First-principles data

Formula	Space group	Case	Theory	Remark	Result
WTiO4	I-4m2	F substituting for O (next to 2 Ti and 1 W), 5% F	PBEsol+DMFT	-	maximum PM-phase persistent d-shell moment 0.035 Bohr magnetons; maximum instantaneous local moment of a d shell 1.246 Bohr magnetons
tetragonal ordered InP$_{0.5}$As$_{0.25}$Sb$_{0.25}$	P-4m2	-	mBEEF	-	computed energy gap between occupied and unoccupied states 0.189 eV
KAsH	P1	-	HSE06	-	computed VBM–CBM gap 2.18 eV
Y$_3$Co$_2$	-	(0001)-oriented film, about 12 Å thick	vdW-DF-cx+U+SOC	-	workfunction 2.65 eV
Nb6CN2	P-31m	-	PBEsol	without LO-TO splitting	maximum zone-center phonon frequency (no LO-TO splitting) 662 cm⁻¹
orthorhombic Ta$_5$Co	Cmmm	-	r2SCAN+rVV10	-	computed VBM–CBM gap 0.00 eV
hexagonal CaRh$_6$As$_4$	P-6m2	tin dopant on an arsenic site (9-fold site), 1 in 12	HSE06	-	energy of substitution 0.60 eV
monoclinic Na$_3$ScF$_6$ (001)	P2$_1$/c	4.1 Å film	HSE06	-	average nearest-neighbor distance 2.057 angstrom; vertical distance between the film's topmost and bottommost nuclei 3.598 angstrom; shortest interatomic distance 1.999 angstrom
triclinic Y$_2$Nb$_2$C$_3$	P-1	neutral carbon vacancy (next to 2 Nb), 35-atom cell	optB88-vdW	-	mean density of states in a window of roughly ±0.4 eV centred on E$_F$ 0.562 states/eV per atom
ZrTeS4	-	neutral Te vacancy in a sheet, 36-atom cell	HISS	-	conduction band minimum below the vacuum level 6.77 eV
monoclinic ordered AlAs$_{0.6}$Sb$_{0.4}$ (010)	Cm	4.2 Å film	HSE06	-	computed VBM–CBM gap 2.32 eV
trigonal NiAgCu$_2$Al$_6$	P3m1	-	PET-OMat-S (machine-learned potential)	-	bulk modulus 105 GPa
Dion–Jacobson layered perovskite CsBiNb2O7	-	neutral missing cesium atom, supercell of 44 atoms	r2SCAN	-	mean radial displacement of the defect's first coordination shell (positive outward) 0.129 angstrom; maximum change in position of a host atom 0.196 angstrom
VO$_2$(R)	-	(110) slab, 12.8 Å film	r2SCAN	-	surface energy σ 0.34 J/m^2
tetragonal HfGeTe	P4/nmm	-	rev-vdW-DF2	-	mean density of states in a window of roughly ±0.2 eV centred on E$_F$ 0.196 states/eV per atom
orthorhombic ScRhSi$_3$	Cmmm	platinum dopant on a rhodium site, 25% Pt	TM	-	mean density of states in a window of roughly ±0.4 eV centred on E$_F$ 0.389 states/eV per atom
rhombohedral Ni$_4$ZnO$_8$	R-3m	-	r2SCAN+rVV10	not the ground state	mean density of states in a window of roughly ±0.4 eV centred on E$_F$ 0.275 states/eV per atom; DOS spin polarization near E$_F$ 10.65 %; highest spin magnetic moment among all atomic sites 1.651 Bohr magnetons
Ti3WCo2	P4/mmm	(101) surface, 11.5 Å film	r2SCAN+rVV10	-	mean density of states in a window of roughly ±0.2 eV centred on E$_F$ 0.991 states/eV per atom
orthorhombic TiV$_6$Mo$_5$ (010)	Cmmm	19.4 Å film	vdW-DF3-opt2	-	computed VBM–CBM gap 0.00 eV
CrGeO4	I41md	-	HSE03	doubtful	computed VBM–CBM gap 0.87 eV
tetragonal AgCu$_3$	P4/mmm	neutral silver vacancy, 32-atom cell	HSE06	-	mean density of states in a window of roughly ±0.4 eV centred on E$_F$ 0.237 states/eV per atom
Lu$_2$Ni$_2$In	-	(100)-oriented film, about 7 Å thick, with La for the outermost Lu	PBEsol	-	mean density of states in a window of roughly ±0.2 eV centred on E$_F$ 0.627 states/eV per atom
La8AgGa2	P-1	neutral Ga interstitial, 33-atom cell	r2SCAN	doubtful: the average over energy may be far from the value at the Fermi level itself, and can even change the other way	mean density of states in a window of roughly ±0.4 eV centred on E$_F$ 1.017 states/eV per atom
rhombohedral ordered Ga$_{1.25}$Al$_{0.75}$NP	R3m	carbon dopant on a nitrogen site (site 2 of 4), 1 in 12	PBEsol	-	energy of substitution 2.30 eV